Computed values

compound & space group & case & functional & result & expt. \\
\hline
tetragonal ordered Mg$_{0.5}$Hg$_{0.5}$S & P4/mmm & - & PBEsol & calculated density 6.246 g cm⁻³; nearest-neighbor distance averaged over all atoms 2.678 Å; a-axis length 3.787 Å; unit-cell parameter c 5.359 Å; mean Hg-site bond distance (CN = 6) 2.678 Å & - \\
Si3Ge13 & P3m1 & - & PBE & calculated density 4.623 g cm⁻³; nearest-neighbor distance averaged over all atoms 2.451 Å; a-axis length 4.020 Å; unit-cell parameter c 26.39 Å; mean Si-site bond distance (CN = 4) 2.444 Å & - \\
hcp Cu & - & - & PBEsol & calculated density 9.217 g cm⁻³; nearest-neighbor distance averaged over all atoms 2.520 Å; a-axis length 2.520 Å; unit-cell parameter c 4.162 Å; mean Cu-site bond distance (CN = 12) 2.530 Å & Cu (cubic, Fm-3m): density = 8.93 g/cm³ (298 K) \\
CoNiAl4 & P4/nmm & - & PBE & calculated density 4.110 g cm⁻³; nearest-neighbor distance averaged over all atoms 2.452 Å; a-axis length 4.014 Å; unit-cell parameter c 11.31 Å; average distance from the Al site to its first coordination shell 2.618 Å & - \\
cubic Zn3 Zr1 & Pm$\bar{3}$m & - & PBEsol & calculated density 7.416 g cm⁻³; nearest-neighbor distance averaged over all atoms 2.834 Å; a-axis length 4.007 Å; mean Zn-site bond distance (CN = 12) 2.834 Å & - \\
cubic In1 K1 Sn1 & F$\bar{4}$3m & - & PBEsol & calculated density 4.651 g cm⁻³; nearest-neighbor distance averaged over all atoms 3.162 Å; a-axis length 7.302 Å; mean K-site bond distance (CN = 4) 3.162 Å & - \\
tetragonal Ba1 O2 Sn1 Te1 & P4/mmm & - & PBE & calculated density 6.020 g cm⁻³; nearest-neighbor distance averaged over all atoms 2.552 Å; a-axis length 4.497 Å; unit-cell parameter c 5.669 Å; mean Te-site bond distance (CN = 2) 2.835 Å & - \\
orthorhombic O6 Pb1 Ru1 Sr1 Zr1 & Pmmm & - & PBEsol & calculated density 7.452 g cm⁻³; nearest-neighbor distance averaged over all atoms 2.146 Å; a-axis length 4.006 Å; b-axis lattice constant 5.638 Å; unit-cell parameter c 5.753 Å; mean Pb-site bond distance (CN = 12) 2.853 Å & - \\
trigonal Al1 Co1 Cu1 & P3m1 & - & PBEsol & calculated density 6.929 g cm⁻³; nearest-neighbor distance averaged over all atoms 2.455 Å; a-axis length 2.630 Å; unit-cell parameter c 5.978 Å; mean Co-site bond distance (CN = 12) 2.550 Å & - \\
rhombohedral Ir1 Pb1 & R$\bar{3}$m & - & r²SCAN & calculated density 16.75 g cm⁻³; nearest-neighbor distance averaged over all atoms 2.825 Å; a-axis length 3.319 Å; unit-cell parameter c 12.46 Å; min. NN distance for Pb 2.825 Å & - \\
monoclinic Al3 In1 O8 Zn2 & Cm & - & PBEsol & calculated density 4.846 g cm⁻³; nearest-neighbor distance averaged over all atoms 1.887 Å; a-axis length 17.17 Å; b-axis lattice constant 2.996 Å; unit-cell parameter c 6.068 Å; cell angle beta (conventional cell) 93.55 ° & - \\
monoclinic Bi1 Sb1 Se3 & Cm & - & PBE+D3(BJ) & calculated density 7.038 g cm⁻³; nearest-neighbor distance averaged over all atoms 2.724 Å; a-axis length 14.65 Å; b-axis lattice constant 4.001 Å; unit-cell parameter c 9.163 Å; cell angle beta (conventional cell) 93.99 ° & - \\
cubic Dy2 Ir1 Ni1 & Fm$\bar{3}$m & under uniaxial strain of +1% in the [001] direction & PBEsol & calculated density 12.81 g cm⁻³; nearest-neighbor distance averaged over all atoms 2.894 Å; d$_{min}$(Ni–first shell) 2.894 Å; longest Ni bond length in the first coordination shell 2.894 Å; mean transverse strain ε$_{trans}$ -0.297 % & - \\
beta-quartz GeO$_2$ & P6$_2$22 & - & r²SCAN & calculated density 3.527 g cm⁻³; nearest-neighbor distance averaged over all atoms 1.731 Å; a-axis length 5.373 Å; unit-cell parameter c 5.910 Å; min. NN distance for Ge 1.731 Å & GeO2 (amorphous): density = 3.655 g/cm³ (initial bulk density of shock-wave sample) \\
zinc-blende GaP & F$\bar{4}$3m & - & PBE & calculated density 4.008 g cm⁻³; nearest-neighbor distance averaged over all atoms 2.384 Å; a-axis length 5.506 Å; mean P-site bond distance (CN = 4) 2.384 Å & density = 4.13 g/cm³ (zincblende, 300 K), a = 5.45 Å (300 K) \\
In3P2Sb & Imm2 & - & PBEsol & calculated density 5.192 g cm⁻³; nearest-neighbor distance averaged over all atoms 2.587 Å; a-axis length 4.298 Å; b-axis lattice constant 12.91 Å; unit-cell parameter c 6.088 Å; mean P-site bond distance (CN = 4) 2.565 Å & - \\